Simulation summary

Crystal, Symmetry, experimental value, Functional, Result
ZnNa2SiO4, #7, -, HSE06, computed least direct gap 5.30 eV
TlNbK2Po4, #121, -, HSE06, computed least direct gap 1.40 eV
K4CoMo4O15, P-3, -, r²SCAN+U, computed least direct gap 3.38 eV
Cs2TeO4, #62, -, HSEsol, computed least direct gap 4.98 eV; computed band gap with spin-orbit coupling 4.98 eV; density 4.66 g/cm³; energy above competing phases -94 meV/atom
VCuS3, #62, -, HSE06, computed least direct gap 0.83 eV
AuSr2LiP2, #187, -, HSE06, computed least direct gap 0.34 eV
Ba2GeSe4, #11, -, HSE06, computed least direct gap 2.35 eV
CaB2O4, #41, -, HSE06, computed least direct gap 7.30 eV
CoCs2I4, #62, -, r²SCAN+rVV10, computed least direct gap 1.83 eV
Te3O7, #5, -, HSE06, computed least direct gap 3.90 eV
BeB2S4, #84, -, HSE06, computed least direct gap 3.73 eV
TaLu2RbO6, #11, -, HSE06, computed least direct gap 4.66 eV
Li6SiS4I2, P1, -, HSE06, computed least direct gap 4.39 eV
K2W3Mo3Te6, P-6, -, HSE06, computed least direct gap 0.66 eV
FeCuTl2Cl6, #225, -, r²SCAN+U+rVV10, computed least direct gap 0.61 eV
LiCs2As, #63, -, HSE06, computed least direct gap 1.43 eV
SnHgCs2, #152, -, HSE06, computed least direct gap 0.79 eV
GaKTe2, #122, -, r²SCAN, computed least direct gap 1.82 eV
BiBO3, Ama2, -, HSE06, computed least direct gap 4.61 eV
TcTiS2Br2, #2, -, HSE06, computed least direct gap 1.12 eV
In2ZnTe4, #82, "smallest direct gap 1.87 eV (reflectivity), density 5.82 g/cm³ (direct experimental density, not x-ray)", r²SCANh, computed least direct gap 1.85 eV; density 5.59 g/cm³
TaLuO4, #4, TaLuO4 (phase not stated): density 9.75 g/cm³, HSE06, computed least direct gap 5.42 eV; density 10.36 g/cm³; energy above competing phases 67 meV/atom
PSI3, #11, -, HSE06, computed least direct gap 2.12 eV
CaSO4·2H2O gypsum, -, -, r²SCAN+D3, computed least direct gap 6.66 eV